* gaseous HfCl(OMe)⁺, doublet, cation of: chloro(methoxo)hafnium: ωB97X-D3(BJ) Hirshfeld charge on the Hf atom 1.07 e, Hirshfeld charge on the Cl atom -0.07 e, Hirshfeld charge on the methoxo ligand 0.00 e, Hirshfeld spin population on the Hf atom 0.97, Hirshfeld spin population on the Cl atom 0.02, Hirshfeld spin population on the methoxo ligand 0.01
* gaseous HfCl4(NHMe2), name: tetrachloro(dimethylamine)hafnium: ωB97X-D3(BJ) Hirshfeld charge on the Hf atom 0.59 e, least positive Hirshfeld charge on one Cl atom -0.22 e, most positive Hirshfeld charge on one Cl atom -0.20 e, Hirshfeld charge on the dimethylamine ligand 0.23 e
* gaseous HfOI⁻, singlet, anion of: iodooxohafnium: ωB97X-D3(BJ) Hirshfeld charge on the Hf atom -0.05 e, Hirshfeld charge on the O atom -0.57 e, Hirshfeld charge on the I atom -0.38 e
* gaseous HfCl3(NHtBu)⁺, doublet, cation of: (tert-butylamido)trichlorohafnium: ωB97X-D3(BJ) Hirshfeld charge on the Hf atom 0.76 e, least positive Hirshfeld charge on one Cl atom -0.10 e, most positive Hirshfeld charge on one Cl atom -0.09 e, Hirshfeld charge on the tert-butylamido ligand 0.54 e, Hirshfeld spin population on the Hf atom 0.04, lowest Hirshfeld spin population on one Cl atom 0.00
* gaseous Hf(OiPr)3⁻, singlet, anion of: triisopropoxohafnium: ωB97X-D3(BJ) Hirshfeld charge on the Hf atom 0.16 e, Hirshfeld charge on each isopropoxo ligand -0.38 e
* gaseous HfBr3⁺, singlet, cation of: hafnium tribromide: ωB97X-D3(BJ) Hirshfeld charge on the Hf atom 0.93 e, Hirshfeld charge on each Br atom 0.02 e
* gaseous HfCl3(OEt)⁺, doublet, cation of: trichloro(ethoxo)hafnium: ωB97X-D3(BJ) Hirshfeld charge on the Hf atom 0.81 e, Hirshfeld charge on each Cl atom -0.09 e, Hirshfeld charge on the ethoxo ligand 0.45 e, Hirshfeld spin population on the Hf atom 0.01, Hirshfeld spin population on each Cl atom 0.00, Hirshfeld spin population on the ethoxo ligand 0.95
* gaseous HfBr(NMe2)⁻, doublet, anion of: bromo(dimethylamido)hafnium: ωB97X-D3(BJ) Hirshfeld charge on the Hf atom -0.17 e, Hirshfeld charge on the Br atom -0.42 e, Hirshfeld charge on the dimethylamido ligand -0.41 e, Hirshfeld spin population on the Hf atom 0.97, Hirshfeld spin population on the Br atom 0.01, Hirshfeld spin population on the dimethylamido ligand 0.02
* gaseous Hf(EtCp)(NMe2)⁺, doublet, rearranged, cation of: (dimethylamido)(ethylcyclopentadienyl)hafnium: ωB97X-D3(BJ) Hirshfeld charge on the Hf atom 0.58 e, Hirshfeld spin population on the Hf atom 0.80
* gaseous HfH3(SH)⁻, doublet, anion of: trihydrido(sulfanyl)hafnium: ωB97X-D3(BJ) Hirshfeld charge on the Hf atom 0.14 e, Hirshfeld charge on each lone H on the central Hf -0.26 e, Hirshfeld charge on the sulfanyl ligand -0.36 e, Hirshfeld spin population on the Hf atom 0.85, Hirshfeld spin population on each lone H on the central Hf 0.02, Hirshfeld spin population on the sulfanyl ligand 0.08
* gaseous Hf(OtBu)2⁻, doublet, anion of: bis(tert-butoxo)hafnium: ωB97X-D3(BJ) Hirshfeld charge on the Hf atom -0.14 e, Hirshfeld charge on each tert-butoxo ligand -0.43 e, Hirshfeld spin population on the Hf atom 0.99, Hirshfeld spin population on each tert-butoxo ligand 0.01
* gaseous Hf(NMe2)2(OEt)⁺, singlet, cation of: bis(dimethylamido)(ethoxo)hafnium: ωB97X-D3(BJ) Hirshfeld charge on the Hf atom 1.02 e, least positive Hirshfeld charge on one dimethylamido ligand 0.01 e, most positive Hirshfeld charge on one dimethylamido ligand 0.05 e, Hirshfeld charge on the ethoxo ligand -0.08 e
* gaseous HfCl(NMe2)3, name: chlorotris(dimethylamido)hafnium: ωB97X-D3(BJ) Hirshfeld charge on the Hf atom 0.65 e, Hirshfeld charge on the Cl atom -0.28 e, Hirshfeld charge on each dimethylamido ligand -0.12 e
* gaseous HfCl3(acac)⁻, doublet, anion of: (acetylacetonato)trichlorohafnium: ωB97X-D3(BJ) Hirshfeld charge on the Hf atom 0.65 e, least positive Hirshfeld charge on one Cl atom -0.36 e, most positive Hirshfeld charge on one Cl atom -0.31 e, Hirshfeld charge on the acetylacetonato ligand -0.66 e, Hirshfeld spin population on the Hf atom 0.07, Hirshfeld spin population on each Cl atom 0.01
* gaseous HfCp, name: (cyclopentadienyl)hafnium: ωB97X-D3(BJ) Hirshfeld charge on the Hf atom 0.15 e, Hirshfeld charge on the cyclopentadienyl ligand -0.15 e, Hirshfeld spin population on the Hf atom 0.82, Hirshfeld spin population on the cyclopentadienyl ligand 0.18
* gaseous HfHCl3⁺, doublet, cation of: trichlorohydridohafnium: ωB97X-D3(BJ) Hirshfeld charge on the Hf atom 0.93 e, Hirshfeld charge on the H atom 0.07 e, least positive Hirshfeld charge on one Cl atom -0.04 e, most positive Hirshfeld charge on one Cl atom 0.08 e, Hirshfeld spin population on the Hf atom 0.34, Hirshfeld spin population on the H atom 0.30
* gaseous Hf(OiPr)2⁺, doublet, cation of: diisopropoxohafnium: ωB97X-D3(BJ) Hirshfeld charge on the Hf atom 1.02 e, Hirshfeld charge on each isopropoxo ligand -0.01 e, Hirshfeld spin population on the Hf atom 0.97, Hirshfeld spin population on each isopropoxo ligand 0.02
* gaseous HfCl3(NH2), name: amidotrichlorohafnium: ωB97X-D3(BJ) Hirshfeld charge on the Hf atom 0.69 e, Hirshfeld charge on each Cl atom -0.19 e, Hirshfeld charge on the amido ligand -0.11 e
* gaseous HfCp(OMe)2, name: (cyclopentadienyl)dimethoxohafnium: ωB97X-D3(BJ) Hirshfeld charge on the Hf atom 0.53 e, Hirshfeld charge on the cyclopentadienyl ligand -0.08 e, Hirshfeld charge on each methoxo ligand -0.22 e, Hirshfeld spin population on the Hf atom 0.84, Hirshfeld spin population on the cyclopentadienyl ligand 0.13, Hirshfeld spin population on each methoxo ligand 0.01
* gaseous HfCl⁻, triplet, anion of: hafnium monochloride: ωB97X-D3(BJ) Hirshfeld charge on the Hf atom -0.60 e, Hirshfeld charge on the Cl atom -0.40 e, Hirshfeld spin population on the Hf atom 1.96, Hirshfeld spin population on the Cl atom 0.04
* gaseous HfI2, name: hafnium diiodide: ωB97X-D3(BJ) Hirshfeld charge on the Hf atom 0.32 e, Hirshfeld charge on each I atom -0.16 e
* gaseous HfO(OH)⁻, singlet, anion of: hydroxooxohafnium: ωB97X-D3(BJ) Hirshfeld charge on the Hf atom -0.09 e, Hirshfeld charge on the lone O on the central Hf -0.60 e, Hirshfeld charge on the hydroxo ligand -0.31 e
* gaseous HfF4(SMe2)⁻, doublet, in loosely held pieces, anion of: (dimethyl sulfide)tetrafluorohafnium: ωB97X-D3(BJ) Hirshfeld charge on the Hf atom 0.68 e, least positive Hirshfeld charge on one F atom -0.34 e, most positive Hirshfeld charge on one F atom -0.32 e, Hirshfeld spin population on the Hf atom 0.01, lowest Hirshfeld spin population on one F atom 0.00, highest Hirshfeld spin population on one F atom 0.01
* gaseous HfF2Cl⁺, singlet, cation of: chlorodifluorohafnium: ωB97X-D3(BJ) Hirshfeld charge on the Hf atom 1.38 e, Hirshfeld charge on each F atom -0.18 e, Hirshfeld charge on the Cl atom -0.02 e